Computed values

[r2SCAN + spin-orbit coupling] Sr₇CaPd₂O₁₂ [R32], holes in the valence band: largest ratio of power factor to scattering time at room temperature = 6.7 ×10¹⁰ W/(m K² s), largest ratio of power factor to scattering time at 600 K = 13 ×10¹⁰ W/(m K² s), largest ratio of power factor to scattering time at 900 K = 16 ×10¹⁰ W/(m K² s)
[r2SCAN] Ca₃Ta₂O₈ [I4₁/a]: Δa/a (%) per 1% ΔV/V = 0.34, percent expansion of the c axis for 1% volume expansion = 0.32